formula & space group & system & functional & result \\
\hline
HfZrGe$_{2}$ & Pmc2$_{1}$ & - & r²SCAN & a-axis lattice constant 3.917 Å; b lattice parameter 5.367 Å; unit-cell edge length c 7.032 Å; volumetric mass density 9.323 g/cc; average distance from each atom to its closest neighbor 2.691 Å; minimum atomic pair distance r$_{min}$ 2.657 Å \\
RbMgIrCl$_{6}$ & P312 & (11$\bar{2}$0) facet, 9.4 Å thick film & HSEsol+SOC & ionization energy 7.0 eV \\